Simulation summary

We ran LAK + Landauer transport on Al segregated to the Σ11 (113)[1-10] symmetric tilt GB in face-centred cubic Rh (substituting for Rh, 1.19 solute atoms per nm²) (remark: the same calculation in r2SCAN missed its lab check on pure metals' clean boundaries; may not be converged) and found that its solute-induced increase in specific grain boundary resistance is 0.051 fΩ m², its resistance-area product is 0.237 fΩ m², its average electron reflection coefficient is 36.0 % and its Landauer conductance per unit area is 1.522 ×10¹⁵ S/m².

We ran r2SCAN + Landauer transport on Si at the symmetric (11-24)[1-100] tilt GB in Ru (hcp) (interstitial, 3.1 solute atoms per nm²) (remark: this method missed its lab check on pure metals' clean boundaries; may not be converged) and found that its solute-induced increase in specific grain boundary resistance is -0.090 fΩ m², its resistance-area product is 0.653 fΩ m², its average electron reflection coefficient is 53.5 % and its Landauer conductance per unit area is 0.8191 ×10¹⁵ S/m².

When Ag-decorated Σ3 (111)[1-10] STGB of BCC Mo (substituting for Mo, 1.45 solute atoms per nm²) is calculated with LAK + Landauer transport (remark: the same calculation in r2SCAN missed its lab check on pure metals' clean boundaries; may not be converged), the solute-induced increase in specific grain boundary resistance is 0.004 fΩ m², the resistance-area product is 0.811 fΩ m², the average electron reflection coefficient is 48.5 % and the Landauer conductance per unit area is 0.5979 ×10¹⁵ S/m².

When S at the Σ9 (111)/(-1-15)[1-10] asymmetric tilt grain boundary in fcc Cu (substituting for Cu, 1.0 solute atoms per nm²) is calculated with PBEsol + Landauer transport (remark: the same calculation in r2SCAN missed its lab check on pure metals' clean boundaries; a lower structure may exist; may not be converged), the solute-induced increase in specific grain boundary resistance is 0.126 fΩ m², the resistance-area product is 0.270 fΩ m², the average probability that an electron coming from the (111) grain is reflected is 22.7 %, the average probability that an electron coming from the (-1-15) grain is reflected is 23.9 % and the Landauer conductance per unit area is 0.8623 ×10¹⁵ S/m².

When the P-decorated Σ9 [1-10] (221) symmetrical tilt GB in CsCl-type NiAl (P on Ni sites) (4.06 solute atoms per nm²) is calculated with LAK + Landauer transport (remark: the same calculation in r2SCAN missed its lab check on pure metals' clean boundaries; a lower structure may exist; may not be converged), the solute-induced increase in specific grain boundary resistance is 0.15 fΩ m², the resistance-area product is 1.32 fΩ m², the average electron reflection coefficient is 58.4 % and the Landauer conductance per unit area is 0.4406 ×10¹⁵ S/m².

We ran r2SCAN + Landauer transport on the interstitially O-doped Σ5 (310)[001] symmetric tilt GB in CsCl-type RuAl (3.55 solute atoms per nm²) (remark: this method missed its lab check on pure metals' clean boundaries; may not be converged) and found that its solute-induced increase in specific grain boundary resistance is 0.58 fΩ m², its resistance-area product is 2.96 fΩ m², its average electron reflection coefficient is 79.5 % and its Landauer conductance per unit area is 0.2682 ×10¹⁵ S/m².

We ran PBEsol + Landauer transport on Ag segregated to the Σ11 (113)[1-10] symmetric tilt GB in face-centred cubic Ir (substituting for Ir, 8.16 solute atoms per nm²) (remark: the same calculation in r2SCAN missed its lab check on pure metals' clean boundaries; may not be converged) and found that its solute-induced increase in specific grain boundary resistance is 0.503 fΩ m², its resistance-area product is 0.781 fΩ m², its average electron reflection coefficient is 61.5 % and its Landauer conductance per unit area is 0.7871 ×10¹⁵ S/m².